Q: What does binary-encounter-Bethe (BEB) theory on G0W0 levels//ωB97X-D3(BJ) give for gaseous GeHMe2Cl (name: chlorodimethylgermane) (remark: not checked against measurements)?
A: The electron energy E_max at peak ionization cross section is 67 eV.

Q: What does binary-encounter-Bethe (BEB) theory on Hartree-Fock orbitals with an ωB97M-V threshold give for gaseous AsH2(NiPr2) (name: (diisopropylamino)arsine) (remark: not checked against measurements)?
A: The electron energy E_max at peak ionization cross section is 72 eV.

Q: What does binary-encounter-Bethe (BEB) theory on G0W0 levels//ωB97X-D3(BJ) give for gaseous As(NCO)3 (name: tris(isocyanato)arsine) (remark: not checked against measurements)?
A: The electron energy E_max at peak ionization cross section is 88 eV.

Q: What does binary-encounter-Bethe (BEB) theory on G0W0 levels//ωB97X-D3(BJ) give for gaseous B(OH) (name: hydroxoboron) (remark: not checked against measurements)?
A: The electron energy E_max at peak ionization cross section is 77 eV.